Calculated properties

According to binary-encounter-Bethe (BEB) theory on G0W0 levels//ωB97X-D3(BJ), gaseous W(NH2)3 (name: triamidotungsten) (remark: not checked against measurements) has a total electron-impact ionization cross section at 50 eV of 15.4 Å², a total electron-impact ionization cross section at 70 eV of 15.9 Å², a total electron-impact ionization cross section at 100 eV of 15.3 Å², a total electron-impact ionization cross section at 200 eV of 12.1 Å², a total electron-impact ionization cross section at 500 eV of 7.06 Å² and a total electron-impact ionization cross section at 1000 eV of 4.28 Å².

At the binary-encounter-Bethe (BEB) theory on G0W0 levels//ωB97X-D3(BJ) level, gaseous Rh(NO) (name: nitrosylrhodium) (remark: not checked against measurements) shows a total electron-impact ionization cross section at 50 eV of 10.6 Å², a total electron-impact ionization cross section at 70 eV of 11.2 Å², a total electron-impact ionization cross section at 100 eV of 11.0 Å², a total electron-impact ionization cross section at 200 eV of 9.08 Å², a total electron-impact ionization cross section at 500 eV of 5.55 Å² and a total electron-impact ionization cross section at 1000 eV of 3.41 Å².

According to binary-encounter-Bethe (BEB) theory on G0W0 levels//ωB97X-D3(BJ), gaseous V(NEtMe) (name: (ethylmethylamido)vanadium) (remark: not checked against measurements) has a total electron-impact ionization cross section at 50 eV of 16.6 Å², a total electron-impact ionization cross section at 70 eV of 17.3 Å², a total electron-impact ionization cross section at 100 eV of 16.7 Å², a total electron-impact ionization cross section at 200 eV of 13.3 Å², a total electron-impact ionization cross section at 500 eV of 7.87 Å² and a total electron-impact ionization cross section at 1000 eV of 4.79 Å².

According to binary-encounter-Bethe (BEB) theory on G0W0 levels//ωB97X-D3(BJ), gaseous SiMe2(iBu) (name: isobutyldimethylsilicon) (remark: not checked against measurements) has a total electron-impact ionization cross section at 50 eV of 21.5 Å², a total electron-impact ionization cross section at 70 eV of 22.3 Å², a total electron-impact ionization cross section at 100 eV of 21.3 Å², a total electron-impact ionization cross section at 200 eV of 16.5 Å², a total electron-impact ionization cross section at 500 eV of 9.43 Å² and a total electron-impact ionization cross section at 1000 eV of 5.66 Å².

According to binary-encounter-Bethe (BEB) theory on G0W0 levels//ωB97X-D3(BJ), gaseous Ru(acac)2(CO) (name: bis(acetylacetonato)(carbonyl)ruthenium) (remark: not checked against measurements) has a total electron-impact ionization cross section at 50 eV of 39.0 Å², a total electron-impact ionization cross section at 70 eV of 41.8 Å², a total electron-impact ionization cross section at 100 eV of 41.4 Å², a total electron-impact ionization cross section at 200 eV of 33.8 Å², a total electron-impact ionization cross section at 500 eV of 20.3 Å² and a total electron-impact ionization cross section at 1000 eV of 12.4 Å².

According to binary-encounter-Bethe (BEB) theory on G0W0 levels//ωB97X-D3(BJ), gaseous ZnMe(NEt2) (name: (diethylamido)(methyl)zinc) (remark: not checked against measurements) has a total electron-impact ionization cross section at 50 eV of 19.0 Å², a total electron-impact ionization cross section at 70 eV of 20.3 Å², a total electron-impact ionization cross section at 100 eV of 20.0 Å², a total electron-impact ionization cross section at 200 eV of 16.4 Å², a total electron-impact ionization cross section at 500 eV of 10.1 Å² and a total electron-impact ionization cross section at 1000 eV of 6.27 Å².